Computed values

Q: What does GGA-PBEsol give for Ag1 Al2 Ta1 (P4/mmm) (remark: without LO-TO splitting)?
A: The highest Γ-point phonon frequency is 287 1/cm.